First-principles data

Q: What does PBEsol give for the band of the bend of OH bonded to Sn (6 modes per cell) on hydroxylated rutile SnO2(110), with 4.7 terminal OH and 4.7 bridging OH per nm² (in-plane cell area of 1.3 nm²) (remark: not checked against measurements; rough, from few k-points)?
A: The IR intensity per cell summed over both in-plane directions is 530 km/mol.

Q: What does PBEsol give for the band of the antisymmetric deformation of GeH3 bonded to Ge (2 modes per cell) at the reacting site after the step GeH4(g) → GeH3* + H* (at the two atoms of one dimer (bare Si and bare Ge)) on otherwise H-covered Si(001)-2×1 (2.4 nm² cell) (remark: not checked against measurements; the product may have lower forms)?
A: The IR intensity per cell with the field normal to the surface is 2.8 km/mol.

Task: estimate the r2SCAN+rVV10 result for the band of the symmetric C-H stretch of CH3 bonded to C (3 modes per cell) at the reacting site after the step N-H* + Hf(NEtMe)4 → N-Hf(NEtMe)3* + HNEtMe on β-Si₃N₄(0001) covered with NH₂ (6.0 nm⁻²) and NH (6.0 nm⁻²) (in-plane cell area of 1.5 nm²) (remark: not checked against measurements; the product may have lower forms).
Answer: IR intensity per cell with the field normal to the surface 25 km/mol

Task: estimate the PBEsol result for the band of the O-H stretch of OH bonded to two Al (the higher in wavenumber of 2 such; 3 modes per cell) at the reacting site before the step O-H* + SiMe2(NMe2)2 → O-SiMe2(NMe2)* + HNMe2 on α-Al₂O₃(0001) (hydroxylated, bridging OH: 15.3 nm⁻²) (in-plane cell area of 1.4 nm²) (remark: not checked against measurements; rough, from few k-points).
Answer: IR intensity per cell summed over both in-plane directions 15 km/mol

Q: What does r2SCAN+rVV10 give for the band of the O-H stretch of OH bonded to Si (2 modes per cell) at the reacting site before the step O-H* + Si2Cl6 → O-Si(SiCl3)Cl2* + HCl (SiCl3 = trichlorosilyl) on amorphous SiO₂ surface with 4.1 OH groups per nm² (in-plane cell area of 1.5 nm²) (remark: not checked against measurements; one small patch, and a learned potential made the glass)?
A: The IR intensity per cell with the field normal to the surface is 65 km/mol.

Q: What does rev-vdW-DF2 give for the band of the symmetric C-H stretch of CH3 bonded to three Ru (one mode per cell) at the reacting site before the step Me* + H* → CH4 (earlier: CH4 dissociates at a bond to H) on clean Ru(0001) (in-plane cell area of 1.0 nm²) (remark: not checked against measurements)?
A: The IR intensity per cell with the field normal to the surface is 0.0 km/mol.

Q: What does r2SCAN+rVV10 give for the band of the bend of OH bonded to two Hf (mixed with the Hf-O stretch of OH bonded to two Hf; the 4th highest in wavenumber of 5 such; one mode per cell) at the reacting site after the step O-H* + HfCl4 → O-HfCl3* + HCl on HfO₂(1̄11) (monoclinic, hydroxylated, terminal OH 2.3/nm², bridging OH 2.3/nm²) (in-plane cell area of 1.3 nm²) (remark: not checked against measurements; the product may have lower forms; less sure, as it couples to atoms that were held)?
A: The IR intensity per cell with the field normal to the surface is 0.2 km/mol.

Task: estimate the PBEsol result for the band of the rock of SiH2 bonded to Ge and Si (mixed with the rock of SiH3 bonded to Si; one mode per cell) at the reacting site after the step Si2H6(g) → Si2H5* + H* (at two bonded surface atoms (bare Ge and bare Ge)) on Ge(110) covered with hydrogen except at the reacting site (in-plane cell area of 1.4 nm²) (remark: not checked against measurements; the product may have lower forms; less sure, as it couples to atoms that were held).
Answer: IR intensity per cell with the field normal to the surface 0.5 km/mol

Task: estimate the PBEsol result for the band of the skeletal bend at C bonded to As and three C (mixed with the rock of CH3 bonded to C; the 3rd highest in wavenumber of 3 such; 2 modes per cell) at the reacting site after the step AsH2C(CH3)3(g) → AsHC(CH3)3* + H* (at two bonded surface atoms (bare Al and bare As)) on clean AlAs(110) (1.4 nm² cell) (remark: not checked against measurements; the product may have lower forms).
Answer: IR intensity per cell with the field normal to the surface 0.3 km/mol

Task: estimate the PBEsol result for the band of the symmetric N-H stretch of weakly hydrogen-bonded NH2 bonded to Ga (6 modes per cell) on GaN(101̄0) with 1 ML NH₂ atop surface Ga and 1 ML H atop surface N (one per site) (in-plane cell area of 1.0 nm²) (remark: not checked against measurements).
Answer: IR intensity per cell with the field normal to the surface 0.0 km/mol